Computed values

r2SCAN+rVV10 run on substrate-free HfO2 film 6 cation layers thick, cut parallel to the (111) plane of the monoclinic P21/c crystal, bare, doped with 2 N for O and 1 O vacancy per 49 Å² cell, dopants in the middle layers (remark: not checked against measurements) finished: mean number of cations bound to N = 4, mean bond length of N = 2.145 Å, mean Bader charge of N = -1.71 e, shortest distance from N to O vacancy = 2.21 Å, shortest distance from N to N = 3.79 Å, shortest distance from O vacancy to N = 4.03 Å